Computed values

Formula & Space group & System & Method & Remark & Result & lab value \\
\hline
platinum palladium silicide (PtPdSi$_{2}$) & P2$_{1}$/m & neutral missing Pd atom, 32-site supercell, all Δμ = 0 relative to the elemental phases & PET-OMat-S (machine-learned potential) & - & formation energy E$_{f}$ 1.75 eV & - \\
chalcopyrite AgInSe$_{2}$ (110) surface & - & film thickness 6.4 Å & HSEsol & - & calculated minimum direct band gap 2.256 eV & bulk AgInSe2 (I-42d): band gap 1.18 eV \\
In$_{3}$Al$_{2}$As$_{4}$Sb & P1 & Pb at the In position (site 1 of 3), 1/9 substitution & GGA-PBE & doubtful: it includes the strain energy of another functional's geometry & energy of substitution 1.07 eV & - \\
cadmium mercury sulfide (Cd$_{2}$HgS$_{3}$) & Imm2 & In at the Cd position, -0.75% biaxial strain in the (001) plane, 1/10 doping & r²SCAN & - & calculated widest band gap in the vicinity of the Fermi level 0.850 eV; calculated ε(lowest unoccupied) − ε(highest occupied) 0.000 eV & - \\
Al$_{3}$GaTeSeS$_{2}$ & - & sheet & HSE06@PBE & - & calculated band-gap energy 1.96 eV & - \\
PdCd3 & - & (111) film, about 7 Å thick, with Hg for the outermost Cd & WC & - & work function φ 4.53 eV & - \\
SrMg2FeH8 & P-3m1 & neutral Li interstitial, 36-atom cell, from the pure elements & DFT-LDA & doubtful: it includes the strain energy of another functional's geometry & formation energy E$_{f}$ 0.34 eV & - \\
MoRu3Cu2 & P-6m2 & Au substituting for Ru (next to 3 Cu, 3 Mo and 6 Ru), 8.33% Au & GGA-PBEsol & - & N(E) within ~0.4 eV of E$_{F}$ 0.988 states/eV per atom & - \\
vanadium tungsten nitride (VW$_{2}$N$_{3}$) & R32 & neutral missing vanadium atom, 24 atoms per supercell & DFT-LDA & - & N(E) within ~0.4 eV of E$_{F}$ 0.325 states/eV per atom & - \\
TiPd$_{2}$PtSi$_{3}$Ge & Pm & - & PET-OMAD-S (machine-learned potential) & - & modulus of rigidity (Hill average) 45.79 GPa; polycrystalline Young's modulus (Hill) 124.4 GPa; frequency of the highest optical mode at Γ in the computed cell 389.7 cm⁻¹ & - \\
Sn$_{5}$SSe$_{4}$ (11$\bar{2}$0) surface & R$\bar{3}$m & film thickness 8.4 Å & GGA-PBE & - & electron affinity 3.79 eV & - \\
yttrium scandium nitride (YSc$_{4}$N$_{5}$) & C2/m & (100) facet, film thickness 14.1 Å & GGA-PBE & - & γ$_{surf}$ 2.79 J m⁻² & - \\
HgZnSeTe & R3m & Ga at the Zn position, 1/7 substitution & GGA-PBE & - & cell parameter a 4.412 Å; c lattice constant 21.68 Å; mean dopant–neighbour distance over the 4 closest atoms 2.748 Å; volume change per atom 1.347 % & - \\
SnZnSe2 & R3m & sheet, 1 layer & PBE+D3(BJ) & - & calculated minimum direct band gap 1.332 eV & - \\
indium gallium selenide (InGaSe$_{2}$) & R3m & sheet, 4 monolayers & PBE+D3(BJ) & - & energy of cleavage 0.31 J m⁻² & - \\
Al$_{6}$As$_{5}$P (10$\bar{1}$0) surface & P31m & film thickness 12.0 Å & WC & - & calculated minimum direct band gap 1.675 eV & - \\
BiPd & P63/mmc & neutral Pd-on-Bi antisite, 32-atom cell & GGA-PBEsol & - & N(E) within ~0.4 eV of E$_{F}$ 0.519 states/eV per atom & - \\
MgCd$_{2}$PAs (11$\bar{2}$0) surface & P3m1 & film thickness 8.4 Å & HSE06@PBE & - & electron affinity 4.10 eV & - \\
In2Ga2SSe3 & P3m1 & Pb substituting for Ga (next to 1 In and 3 Se), under +1% of biaxial strain in the (0001) plane (on the ordered crystal's own axes), 1 in 8 & r²SCAN+rVV10 & doubtful: the moment doesn't fit the electron count, so bands are partly filled on this k-mesh & total spin magnetic moment of the cell 0.607 μB; maximum atom-resolved spin moment 0.061 μB & - \\
cadmium mercury telluride (CdHgTe$_{2}$) & P3m1 & (11$\bar{2}$0) facet, film thickness 9.2 Å & r²SCAN & - & electron affinity 3.90 eV & - \\
aluminum indium phosphide (AlIn$_{3}$P$_{4}$) & P$\bar{4}$3m & neutral P self-interstitial, 32-site supercell, all Δμ = 0 relative to the elemental phases & MACE-MPA-0 (machine-learned potential) & - & formation energy E$_{f}$ 2.24 eV & - \\
L10 PdNi (110) surface & P4/mmm & film thickness 11.3 Å & GGA-PBEsol & - & work function φ 5.09 eV & - \\
cadmium chloride (CdCl$_{2}$) & - & S at the Cl position in a sheet, 1/24 substitution & GGA-PBEsol & - & energy of substitution 2.69 eV & - \\
Zn$_{6}$S$_{5}$Se & P3m1 & Cl at the S position (site 3 of 5), 1/20 substitution & PBE+D3 & - & calculated ε(lowest unoccupied) − ε(highest occupied) 0.000 eV & - \\
calcium lanthanum copper germanide (CaLaCu$_{4}$Ge$_{4}$) & C2/m & neutral La self-interstitial, 30-site supercell, all Δμ = 0 relative to the elemental phases & GGA-PBE & - & formation energy E$_{f}$ 1.71 eV & - \\
In$_{2}$SeS & P3m1 & sheet, 2 monolayers & DFT-LDA & doubtful & electron affinity 4.93 eV & - \\
IrCo2Ni2Al5 & R3m & - & GGA-PBEsol & - & N(E) within ~0.4 eV of E$_{F}$ 0.530 states/eV per atom; spin polarization around the Fermi energy -7.80 %; maximum atom-resolved spin moment 0.551 μB & - \\
La-Ag compound LaAg$_{2}$ & Imma & (110) facet, film thickness 8.0 Å & GGA-PBEsol & - & N(E) within ~0.2 eV of E$_{F}$ 0.895 states/eV per atom & - \\
MgHg2Te3 & I-4m2 & (100) surface, 9.2 Å film & SevenNet-l3i5 (machine-learned potential) & - & γ$_{surf}$ 0.14 J m⁻² & - \\
rhombohedral AlGa2InS6 & R3, no. 146 & - & GGA-PBEsol & - & ΔE$_{f}$ -0.72 eV per atom & - \\
HfZrO4 & P-4m2 & neutral Hf vacancy, 24-atom cell & GGA-PBE & - & total spin magnetic moment of the cell 4 μB; maximum atom-resolved spin moment 0.576 μB & - \\
hafnium titanium silicide (HfTi$_{7}$Si$_{8}$) & Pm & - & GGA-PBE & - & N(E) within ~0.4 eV of E$_{F}$ 0.402 states/eV per atom & - \\